## Ni(CH3N(CH3)CH2C(CH3)O) adsorbed on Al-terminated NiAl(100)
rev-vdW-DF2 results
shortest Ni–Al bond length between adsorbate and surface: 2.33 Å
shortest bond from adsorbate Ni to surface Ni: 2.60 Å
shortest C–Al bond length between adsorbate and surface: 2.15 Å
shortest O–Al bond length between adsorbate and surface: 1.77 Å
length of the longest C-C bond within the adsorbed species: 1.54 Å
adsorbate C–O bond length: 1.44 Å